Calculations on CH2NC adsorbed on Ni/Si-terminated NiSi(111) with RPBE//rev-vdW-DF2 (remark: the same calculation in rev-vdW-DF2 missed its lab check) yield a formation energy relative to CH4(g), NH3(g) and H2(g) of 3.73 eV. With r2SCAN+rVV10, we obtain for one W atom on free-standing monolayer 1H-MoS2 with O in place of one S of the upper face (at the transition state for passing through) a height above the mid-plane of the sheet of -0.66 Å, a net Bader charge of W of 1.46 e, a Hirshfeld spin population of W, N↑ − N↓ of 0.06 μ_B, a total magnetic moment of 0 μ_B, a r_min(W–O) of 1.98 Å and a r_min(W–S) of 2.28 Å.